Al2CaGe2O8 (P-3, No. 147), at a temperature of 600 K by r²SCAN → heat-carrier mean free path (median) 21 nm, median group velocity v_g of the heat carriers 3.2 km/s, median τ_ph (heat carriers) 5.2 ps